Calculated properties

A substitutional bismuth impurity at the sulfur site (BiS) (site 3 of 3) in rhombohedral ordered ZnS0.6Te0.4 (R3m, rhombohedral) (1 in every 12 substituted) was studied in TASK (remark: doubtful: the moment doesn't fit the electron count, so bands are partly filled on this k-mesh), where its calculated largest gap near EF equals 1.558 eV and its calculated energy gap between occupied and unoccupied states equals 0.000 eV.
Within DFT-r2SCAN, a neutral vacant oxygen site (VO) in trigonal PbCoO6At (P312, trigonal) (cell size N_atoms = 27) is found to have an average outward movement of the atoms coordinating the defect site of 0.005 Å and a largest atomic shift in the host crystal of 0.302 Å.
tetragonal InNi2U2 (100) (P4/mbm, tetragonal) (film 11.2 angstroms in thickness) was studied in PBEsol+SOC (remark: doubtful), where its net spin moment equals 0.36 Bohr magnetons per atom.
Within r2SCAN+rVV10, orthorhombic IrFeB (100) (Fdd2, orthorhombic) (film 8.4 angstroms in thickness) (remark: doubtful: it includes the strain energy of another functional's geometry) is found to have a surface energy per unit area of 2.55 J m⁻².
trigonal Ni3CoRu2 (11-20) (P3m1, trigonal) (film 3.9 angstroms in thickness) was studied in PBEsol+SOC, where its WF equals 4.52 eV.
Within DFT-PBEsol, a substitutional lead impurity at the nickel site (PbNi) in trirutile Ta2NiO6 (1 in every 4 substituted) is found to have a calculated energy gap between occupied and unoccupied states of 0.037 eV.
Within DFT-r2SCAN, a sheet of Hf3SSe2Te3 is found to have a conduction band minimum below the vacuum level of 4.65 eV.
Within SevenNet-0 (machine-learned potential), a neutral vacant hafnium site (VHf) (15-fold site) in monoclinic RuHf2Si2 (C2/m, monoclinic) (30-atom host supercell, chemical potentials taken from the elemental phases) is found to have a formation enthalpy of 2.80 eV.
As substituting for Se in a sheet of HgTeSe2 (1 in 24) was studied in DFT-HSE06, where its ionisation energy equals 5.87 eV.
Within SevenNet-0 (machine-learned potential), a substitutional niobium impurity at the zinc site (NbZn) (site 2 of 4) in 8H-ZnS (1 in every 24 substituted) is found to have a ΔE_sub of 1.87 eV.
A neutral vacant indium site (VIn) in cubic InLa7 (Fm-3m, cubic) (La-rich case, periodic cell with 32 atoms) was studied in mBEEF (remark: doubtful: it includes the strain energy of another functional's geometry), where its formation enthalpy equals 0.61 eV.
The neutral tungsten self-interstitial (W(i)) in monoclinic W2N3 (Cm, monoclinic) (cell size N_atoms = 30) was studied in DFT-r2SCAN (remark: doubtful: the average over energy may be far from the value at the Fermi level itself, and can even change the other way), where its D(E) averaged from about 0.4 eV below to about 0.4 eV above EF equals 0.191 states/eV per atom.
trigonal Al3Cu2Co (P3m1, trigonal) was studied in DFT-PBEsol, where its net spin moment equals 0.09 Bohr magnetons per atom.
Within DFT-PBEsol, the (110) surface of Ga2GeSe (I-42d) (6.1 Å film) is found to have a WF of 4.76 eV.
Rh substituting for Ir in Mg4IrZn (I4/m) (1 in 10) was studied in mBEEF (remark: doubtful: it includes the strain energy of another functional's geometry), where its ΔE_sub equals -0.30 eV.
orthorhombic MoW6Ta5 (001) (Immm, orthorhombic) (film 6.8 angstroms in thickness) was studied in SevenNet-0 (machine-learned potential), where its surface energy per unit area equals 3.38 J m⁻².
Within HISS, a neutral vacant hafnium site (VHf) (site 1 of 2) in monoclinic Nb2Hf4C3N3 (P2/m, monoclinic) (cell size N_atoms = 24) is found to have a D(E) averaged from about 0.4 eV below to about 0.4 eV above EF of 0.213 states/eV per atom.
Within DFT (LDA), rhombohedral SnNi5 (R32, rhombohedral) (remark: doubtful: the run may have ended in a false, metastable or unconverged electronic or spin state) is found to have a spin polarization near the Fermi level of -1.51 % and a max. atomic spin moment ms of 0.023 μ_B.
The neutral hafnium self-interstitial (Hf(i)) in monoclinic ZnHf2C (P21/m, monoclinic) (cell size N_atoms = 32) was studied in DFT-r2SCAN, where its D(E) averaged from about 0.4 eV below to about 0.4 eV above EF equals 0.352 states/eV per atom.
A substitutional germanium impurity at the gallium site (GeGa) (site 1 of 2) in cubic ordered FeGa0.5Al0.5 (Pm-3m, cubic) (1 in every 8 substituted) was studied in MACE-MPA-0 (machine-learned potential), where its ΔE_sub equals -0.02 eV.
A sheet of trigonal FeTaTe2 (P3m1, trigonal) (1-layer slab) was studied in HSE06+D3(BJ) (remark: doubtful: it includes the strain energy of another functional's geometry), where its formation enthalpy equals 0.05 eV atom⁻¹.
Within SOGGA, monoclinic ZnPt3Ti2 (100) (C2/m, monoclinic) (film 4.1 angstroms in thickness) (remark: doubtful: it includes the strain energy of another functional's geometry) is found to have a surface energy per unit area of 2.16 J m⁻².
tetragonal In2Hf (001) (I41/amd, tetragonal) (film 20.1 angstroms in thickness) was studied in DFT-r2SCAN, where its calculated band gap Eg equals 0.00 eV.
Within HISS, the (11-20) surface of CaY3 (P-6m2) (3.6 Å film) (remark: doubtful: the cells may differ in a second way, such as a distortion that only some of them made, so their differences needn't come from the stated change) is found to have a D(E) averaged from about 0.2 eV below to about 0.2 eV above EF of 1.447 states/eV per atom.